First-principles data

| formula | system | theory | remark | Zn 2p3/2 XPS binding energy referred to the vacuum level of the surface before adsorption and calibrated to a single measured peak [eV] |
|---|---|---|---|---|
| hydroxyl-covered wurtzite-type ZnO(0001) bearing 5.6 bridge-bonded OH groups per square nanometer | surface Zn atom (bonded to 4 O; 1.2 Å below the adsorbate-free surface's top heavy atom; one of 3 alike) beside the adsorbed product of the step O-H* + GaEt3 → O-GaEt2* + C2H6, coverage 0.92 per nm² | PBEsol ΔSCF on r2SCAN+rVV10 geometries | its lab check passed, but had no case like this; the slab has an unscreened polarization field; the slab's own field lowers the top's lines by roughly 0.2 eV against the substrate's; its calibration, in a metal, may not carry over; the product may have lower forms | 1024.57 |
| bare amorphous InGaZnO4 substrate | surface Zn atom (bonded to 3 O, and to F of the adsorbate; 1.6 Å below the adsorbate-free surface's top heavy atom) beside intact adsorbed BF3, coverage 0.86 per nm² | PBEsol ΔSCF on r2SCAN+rVV10 geometries | its lab check passed, but had no case like this; one small patch, and a learned potential made the glass; its calibration, in a metal, may not carry over | 1027.50 |